| Crystal | Symmetry | Case | Functional | Electron affinity [eV] | lab value |
|---|---|---|---|---|---|
| alpha-quartz SiO2 | P3221 | (0001) surface, 7.3 Å film | HSE06@PBE | 4.34 | SiO2 (amorphous): electron affinity = 0.9 eV (298 K) |
| wurtzite AlN(10-10) surface | - | thickness t = 10.8 Å | HSE06+D3(BJ)-ATM | 2.49 | AlN (P63mc): electron affinity = 1.9 eV |
| zinc-blende CdS | F-43m | (110) surface, 6.3 Å film | GGA-PBE | 4.15 | CdS (wurtzite, P63mc): electron affinity = 4.73 eV |
| CdMgSe2(11-20) surface | P3m1 | thickness t = 4.3 Å | GGA-PBEsol | 3.67 | - |
| O2Zr(100) surface | P42/nmc | thickness t = 7.2 Å | r²SCAN | 2.19 | O2Zr (phase not stated): electron affinity = 2.07 eV |
| ilmenite CdSnO3 | R-3 | (11-20) surface, 8.2 Å film | revPBE | 5.18 | - |
| HgMg2SeTe2(100) surface | Imm2 | thickness t = 4.5 Å | PBEsol+D3 | 3.32 | - |
| SSe4Zn5(100) surface | I-4m2 | thickness t = 4.0 Å | GGA-PBEsol | 3.35 | - |
| 9R-SZn(11-20) surface | - | thickness t = 3.7 Å | LDA | 3.38 | SZn (cubic, F-43m): electron affinity = 3.9 eV (298 K) |
| CsCl-type RbBr | Pm-3m | (110) surface, 14.4 Å film | GGA-PBE | 1.21 | - |
| α-quartz GeO2(0001) surface | - | thickness t = 11.4 Å | r²SCAN | 4.47 | - |
| MgSiO3 | C2/m | (100) surface, 15.5 Å film | GGA-PBEsol | 3.28 | - |